DFT results

tetragonal Hf₂MnRh (P4/mmm); HSE06 (remark: doubtful: it includes the strain energy of another functional's geometry); E_form: -0.4 eV atom⁻¹
triclinic Cl₆SbSe₁₁ (P1), close pair; evGW0@PBEsol (remark: doubtful: the cells may differ in a second way, such as a distortion that only some of them made, so their differences needn't come from the stated change); calculated largest Eg near the Fermi energy: 1.043 eV; calculated E_LUMO − E_HOMO: 1.043 eV
tetragonal InMgRh₂ (P4/mmm), V_In⁰, 32-atom cell, from the pure elements; HSE06 (remark: doubtful: it includes the strain energy of another functional's geometry); formation energy E_f: 4.6 eV
orthorhombic AuLa₂Rh₃Sb₄ (C222), Ca_La, 1 in 6; WC (remark: doubtful: it includes the strain energy of another functional's geometry); substitutional energy: 1.0 eV
orthorhombic In₂MnO₈Te (Cmmm), (100) surface, 9.9 Å film; HSE06 (remark: doubtful: the gap is so narrow that the bands may be crossed or inverted); calculated energy band gap: 0.1 eV
ZrO2 (Pca21); rMS-RPBEl; calculated largest Eg near the Fermi energy: 4.199 eV; calculated E_LUMO − E_HOMO: 4.199 eV; vs experimental value: ZrO2 (phase not stated): band gap 5.8 eV (indirect)
cubic Rh₃Ti (Pm-3m), (111) surface, 8.8 Å film; r2SCAN+SOC; vacuum work function: 4.7 eV
Ru2NiCuAl2 (P4mm), neutral Ni vacancy, 24-atom cell, from the pure elements; r2SCAN; formation energy E_f: 1.2 eV
rhombohedral Pb₄S₄SnTe (R3m), (11-20) surface, 8.5 Å film; r2SCAN; average nearest-neighbour interatomic distance: 2.745 Å; distance between the top and bottom atomic planes of the slab: 6.991 Å; minimum distance between any two atoms: 2.626 Å
F₆MoZn, 2D slab; HISS (remark: doubtful); calculated largest Eg near the Fermi energy: 3.503 eV
orthorhombic HfMoN₂ (Pnma), (100) surface, 8.1 Å film; r2SCAN; D(E) averaged from about 0.2 eV below to about 0.2 eV above EF: 0.352 states/eV per atom
hexagonal AuBaMg (P-62m), (10-10) surface, 14.0 Å film; PBEsol; vacuum work function: 2.3 eV
pyrochlore Ge₂In₂O₇, P_O (2-fold site), 1 in 28; r2SCAN; a: 9.874 Å; avg. dopant–NN distance (2 neighbors): 2.292 Å; lattice volume change on a per-atom basis: 4.160 %
orthorhombic Ni₂Pd (Immm), (100) surface, 3.9 Å film; PBEsol; surface energy γ: 2.3 J/m^2
tetragonal Rh₄Sc₄Y₅ (I4/m); r2SCAN; a: 11.96 Å; c lattice constant: 4.155 Å; ρ_calc: 5.794 g/cc; average nearest-neighbour interatomic distance: 2.765 Å; minimum distance between any two atoms: 2.634 Å
orthorhombic IrMnNiV (Pmmm), Mn_Ir⁰, 32-atom cell, from the pure elements; PET-OMat-S (machine-learned potential); formation energy E_f: 1.1 eV
MgCd2ZnTe3S (Cm); HSE06; average bond length from Te to its 4 closest atoms: 2.770 Å; average bond length from S to its 4 closest atoms: 2.535 Å
trigonal F₆IrK₂ (P-3m1), Sr_K, 1 in 6; LDA; calculated largest Eg near the Fermi energy: 2.244 eV; calculated E_LUMO − E_HOMO: 0.000 eV
rhombohedral GaIn₃Mg₂O₈ (R-3m), Zn_In, 1 in 12; CAM-B3LYP (remark: doubtful); calculated largest Eg near the Fermi energy: 3.545 eV
rhombohedral AgAu₃Sn₃ (R-3); rev-vdW-DF2 (remark: doubtful: it includes the strain energy of another functional's geometry); E_form: 0.0 eV atom⁻¹
cubic Fe₄GaSc (F-43m), Cu_Fe, 1 in 16; PBEsol; substitutional energy: 0.4 eV
orthorhombic CsMnO4 (Pnma), Fe substituting for Mn, 1 in 4; r2SCAN; total spin moment ms of the cell: 1 μB; maximum atom-resolved spin moment: 0.682 μB
LaIrSbO6 (P312), F substituting for O, 1 in 18; SCAN+rVV10; D(E) averaged from about 0.4 eV below to about 0.4 eV above EF: 0.238 states/eV per atom; spin polarization near EF: -59.46 %; total spin moment ms of the cell: 2 μB; maximum atom-resolved spin moment: 0.527 μB
rhombohedral CdO₄Zn₃ (R-3m); HSE06 (remark: doubtful: it includes the strain energy of another functional's geometry); E_form: -1.3 eV atom⁻¹
trigonal Pt₅S₄Se₆ (P-3m1), V_S⁰ (site 2 of 2), 45-atom cell, from the pure elements; r2SCAN+D3(BJ); formation energy E_f: 2.2 eV
Rb2K2Zn2SiGe (Amm2); HSE06; calculated energy band gap: 0.8 eV
monoclinic CN₇Nb₃Ti₅ (Cm), Bi_Ti (site 3 of 4), 1 in 10; optB88-vdW (remark: doubtful: it includes the strain energy of another functional's geometry); substitutional energy: 9.1 eV
tetragonal CoGe₂IrMn₂Ti₂ (P-4m2); r2SCAN; a: 4.150 Å; c lattice constant: 5.887 Å
monoclinic Al₂Y₈Zn (C2/m); HISS; D(E) averaged from about 0.4 eV below to about 0.4 eV above EF: 0.731 states/eV per atom
rhombohedral AsSe₃Tl₃ (R3m), (11-20) surface, 14.7 Å film; PBEsol; calculated energy band gap: 0.9 eV; vs experimental value: bulk AsSe3Tl3 (R3m): band gap 1.3 eV
rhombohedral Al₃In₄P₇ (R3m), Oᵢ⁰, 42-atom cell, from the pure elements; r2SCAN+D4; formation energy E_f: -2.4 eV
hexagonal MoP₄TaW₂ (P-6m2), Cl_P (next to 3 Ta and 3 W), 1 in 16; HSE06; D(E) averaged from about 0.4 eV below to about 0.4 eV above EF: 0.348 states/eV per atom